Simulation summary

compound, symmetry, functional, remark, alloy formation enthalpy from the Pmmn parent compounds Ca2OS and Cd2OS [meV atom⁻¹]
Cd3CaO2S2, "Pmm2, no. 25", DFT-PBEsol, doubtful: the cell and its end members may not have kept one structure, -42.23